Compound	Symmetry	Case	Theory	Remark	Result
Ga₃AlP₂As₂	P3m1	neutral v(Ga) defect (site 3 of 3), simulation box of 32 atoms	DFT (PBE)	doubtful: the moment doesn't fit the electron count, so bands are partly filled on this k-mesh	net spin magnetization integrated over the cell 0.667 μB; maximum site-projected spin moment 0.077 μB
ordered Hf₀.₅Zr₀.₅O₂	Cmmm	neutral v(Hf) defect, simulation box of 24 atoms	DFT (PBE)	doubtful	net spin magnetization integrated over the cell 4 μB